Within r2SCAN, the B20 NiSi (210) surface (treated as non-magnetic) is found to have an E_vac − EF of 4.8 eV. In the lab, NiSi (Pnma) shows a work function of 4.82 eV.
the VFeAs₂ (110) surface in Pmc2₁ was studied in r2SCAN, where its E_vac − EF equals 5.1 eV.